When ZrNb2MoN4 in P2/m (on the lattice of TiNb2MoN4) is calculated with DFT (PBEsol), the DOS near E<sub>F</sub> (about ±0.2 eV) is 0.271 states/eV per atom.
When rock-salt HfC is calculated with PBE+SOC, the DOS near E<sub>F</sub> (about ±0.2 eV) is 0.137 states/eV per atom.
When Hf2Ta in P-3m1 is calculated with DFT (PBEsol), the DOS near E<sub>F</sub> (about ±0.2 eV) is 1.256 states/eV per atom.
When WSe<sub>3</sub> in P4/nmm, No. 129 is calculated with WC (remark: doubtful), the DOS near E<sub>F</sub> (about ±0.2 eV) is 0.222 states/eV per atom.
We ran PW91 on MoGeSi in Cm, No. 8 and found that its DOS near E<sub>F</sub> (about ±0.2 eV) is 0.115 states/eV per atom.
We ran DFT (PBEsol) on HfTiV<sub>2</sub>Si<sub>4</sub> in Pmmm, No. 47 and found that its DOS near E<sub>F</sub> (about ±0.2 eV) is 0.578 states/eV per atom.
When RuIrCo<sub>2</sub> in C2/m, No. 12 is calculated with DFT-LDA, the DOS near E<sub>F</sub> (about ±0.2 eV) is 1.456 states/eV per atom, the average band velocity magnitude at E<sub>F</sub> is 3.307 10⁵ m/s, the spin polarisation in the vicinity of the Fermi level is -7.27 % and the maximum site-projected spin moment is 1.235 μB.
When Ta<sub>2</sub>S<sub>5</sub> in Cmmm, No. 65 is calculated with DFT (PBE), the DOS near E<sub>F</sub> (about ±0.2 eV) is 0.537 states/eV per atom.